When a substrate-free (100) film of beta-Ga2O3 (C2/m) made up of 6 cationic layers (indexed on a 12.2 × 3.0 × 5.8 Å cell, 2×1 supercell, clean, 1 Al substituting for Ga per 35 Å² cell in the second cation layer) is calculated with one-shot HSE06 on r2SCAN+rVV10 orbitals and geometries (remark: the same calculation in r2SCAN+rVV10 missed its lab check), the segregation energy relative to the film center (negative = favorable) is 0.044 eV per Al.